formula; system; theory; remark; result
cobalt (0001) substrate carrying an adsorbed layer of atomic silicon; surface cell area 0.85 nm²; rev-vdW-DF2; "not checked against measurements; lies above a mixture of thinner and denser layers in rev-vdW-DF2"; "ΔE_f per adsorbate at 4.7 nm^-2 vs. SiH₄(g) and H₂(g), mean -0.79 eV; ΔE_f per adsorbate at 7.1 nm^-2 vs. SiH₄(g) and H₂(g), mean -0.84 eV; ΔE_f per adsorbate at 9.4 nm^-2 vs. SiH₄(g) and H₂(g), mean -0.86 eV"
CH₃O adlayer on the Si-terminated NbSi₂ (10-12) facet; surface cell area 1.53 nm²; RPBE//rev-vdW-DF2; "not checked against measurements; the surface itself rearranges"; "integral formation energy per adsorbate at 7.8 nm⁻² coverage, vs. CH₄(g), H₂O(g) and H₂(g) 0.83 eV; integral formation energy per adsorbate at 8.5 nm⁻² coverage, vs. CH₄(g), H₂O(g) and H₂(g) 0.92 eV; integral formation energy per adsorbate at 9.1 nm⁻² coverage, vs. CH₄(g), H₂O(g) and H₂(g) 1.05 eV; integral formation energy per adsorbate at 11.7 nm⁻² coverage, vs. CH₄(g), H₂O(g) and H₂(g) 1.48 eV"
adlayer of MoCp on Si-terminated hexagonal MoSi2(10-11); surface cell area 1.07 nm²; r²SCAN+rVV10//rev-vdW-DF2; "not checked against measurements; the surface itself rearranges; may be far too high, as forms that rebuild the surface were set aside"; ΔE_f per adsorbate at 5.6 nm^-2 vs. Mo(s), CH₄(g), H₂(g), mean 6.36 eV
NH₂(ads) on Rh(111); surface cell area 1.01 nm²; rev-vdW-DF2; lies above a mixture of thinner and denser layers in rev-vdW-DF2; ΔE_f per adsorbate at 9.9 nm^-2 vs. NH₃(g) and H₂(g), mean -0.04 eV
adlayer of SiH₃ on Si-terminated PtSi(011) (axes b < a < c); surface cell area 1.58 nm²; r²SCAN+rVV10//rev-vdW-DF2; not checked against measurements; "ΔE_f per adsorbate at 0.6 nm^-2 vs. SiH₄(g) and H₂(g), mean -1.05 eV; ΔE_f per adsorbate at 2.5 nm^-2 vs. SiH₄(g) and H₂(g), mean -1.07 eV; ΔE_f per adsorbate at 3.8 nm^-2 vs. SiH₄(g) and H₂(g), mean -1.05 eV; ΔE_f per adsorbate at 5.1 nm^-2 vs. SiH₄(g) and H₂(g), mean -1.03 eV; ΔE_f per adsorbate at 5.7 nm^-2 vs. SiH₄(g) and H₂(g), mean -0.94 eV; ΔE_f per adsorbate at 6.3 nm^-2 vs. SiH₄(g) and H₂(g), mean -0.84 eV"
an adlayer of SiF on Mo(111); 1.2 nm² cell; rev-vdW-DF2; -; integral formation energy per adsorbate at 12.5 nm⁻² coverage, vs. HF(g), SiH₄(g) and H₂(g) -2.37 eV
an adlayer of atomic C on Al/Rh-terminated RhAl(110); 1.01 nm² cell; optB88-vdW//rev-vdW-DF2; "not checked against measurements; the surface itself rearranges; at best metastable in rev-vdW-DF2; lies above a mixture of thinner and denser layers in rev-vdW-DF2"; ΔE_f per adsorbate at 8.9 nm^-2 vs. CH₄(g) and H₂(g), mean 3.39 eV
O adatom layer on the Si-terminated (112) face of tetragonal-phase WSi₂; surface cell area 1.24 nm²; optB88-vdW//rev-vdW-DF2; "not checked against measurements; the surface itself rearranges; lies above a mixture of thinner and denser layers in rev-vdW-DF2"; "E_f per adsorbate at 7.2 nm⁻² (average, referenced to O₂(g)) -3.64 eV; E_f per adsorbate at 9.6 nm⁻² (average, referenced to O₂(g)) -3.83 eV"